Formula; Method; Volume per atom [A^3/atom]
perovskite caesium cadmium fluoride; r2SCAN; 18.1